First-principles data

## CsScSeTe [R3m]
r²SCAN results
formation energy: -1.6 eV/atom

## Sc4Zn3Si [R-3m]
PET-MAD-S 1.6 (machine-learned potential) results
formation energy: -0.5 eV/atom

## Cu3AuSn4Sb4 [P-43m]
SevenNet-0 (machine-learned potential) results
formation energy: 0.0 eV/atom

## Mg3Y2Mn [P4/mmm]
rMS-RPBEl results
remark: doubtful: it relaxed to a cell whose proportions differ from the given one's by over 8%
formation energy: 0.0 eV/atom

## KScSe2 [P-3m1]
r²SCAN results
formation energy: -1.9 eV/atom

## SrLaZnNbO6 [P1]
SevenNet-0 (machine-learned potential) results
formation energy: -2.7 eV/atom

## Mo2CuRh [Pmm2]
RPA@r2SCAN results
remark: doubtful: it includes the strain energy of another functional's geometry
formation energy: 0.0 eV/atom

## Li5NCl2 [R-3m]
LAK results
remark: doubtful: it includes the strain energy of another functional's geometry
formation energy: -1.3 eV/atom

## TaNbAu8 [Cmmm]
r2SCAN+SOC results
formation energy: -0.1 eV/atom

## Nb4ZnAlC2 [P-6m2]
HSE06 results
formation energy: -0.6 eV/atom

## In4C3 [R-3m]
r²SCAN results
formation energy: 0.8 eV/atom

## CaMg5P4 [P-3m1]
PBEsol results
formation energy: -0.8 eV/atom

## InGa2AlSb4 [P-42m]
r2SCAN+D3(BJ) results
remark: doubtful: it includes the strain energy of another functional's geometry
formation energy: -0.2 eV/atom

## Cs2RbBi3Te2SSe3 [P1]
PET-OMat-S (machine-learned potential) results
formation energy: -0.7 eV/atom

## Ag2CuAl [Imm2]
PBEsol results
formation energy: -0.1 eV/atom

## CsNaHgO2 [I4mm]
SevenNet-l3i5+D3(BJ) (machine-learned potential) results
formation energy: -1.0 eV/atom

## B4PAsSb2 [Amm2]
PET-OMAD-S (machine-learned potential) results
formation energy: 0.2 eV/atom

## Ge2Bi2STe4 [R3m]
mBEEF results
remark: doubtful: it includes the strain energy of another functional's geometry
formation energy: -0.1 eV/atom

## Hf2TiRu3Fe3Ge3 [Imm2]
AM05 results
remark: doubtful: it includes the strain energy of another functional's geometry
formation energy: -0.6 eV/atom

## TiTa3Nb4 [P4/mmm]
LDA results
remark: doubtful: it includes the strain energy of another functional's geometry
formation energy: 0.0 eV/atom

## Ca3TaN3 [Cmcm]
rVV10 results
remark: doubtful: it includes the strain energy of another functional's geometry
formation energy: -1.2 eV/atom

## HfCuAg3Zn [R3m]
PET-OMat-S (machine-learned potential) results
formation energy: 0.1 eV/atom

## OsP4 [C2221]
PET-OMat-S (machine-learned potential) results
formation energy: -0.4 eV/atom

## Co4HfZrSi4 [Cmmm]
r2SCAN+rVV10 results
formation energy: -0.7 eV/atom

## CdHg3Te4 [R3m]
optB86b-vdW results
remark: doubtful: it includes the strain energy of another functional's geometry
formation energy: -0.1 eV/atom

## TiVC2 [P63/mmc]
MACE-MPA-0 (machine-learned potential) results
formation energy: -0.7 eV/atom

## Ca2Pd3Ga [R-3m]
r²SCAN results
formation energy: -0.8 eV/atom

## LaPt2Al [R-3m]
HSE06 results
formation energy: -1.3 eV/atom

## MnCo2Sn3 [Cmmm]
r2SCAN+rVV10 results
formation energy: -0.1 eV/atom

## SrZnO2 [P4/mmm]
MS-PBEl results
formation energy: -1.9 eV/atom

## NaLuP2O6 [R3]
GAM results
remark: doubtful: it includes the strain energy of another functional's geometry
formation energy: -2.1 eV/atom

## In2GaSb3 [Cmc21]
LDA results
remark: doubtful: it includes the strain energy of another functional's geometry
formation energy: -0.1 eV/atom